Lu2S2Te (space group Immm, no. 71) | PBEsol | heat of formation -1.8 eV/atom
alpha-CuI2O6, Mn-on-Cu substitution, 1/4 substitution | r2SCAN | theoretical max. energy gap near E_F 1.443 eV | theoretical E_LUMO − E_HOMO 0.000 eV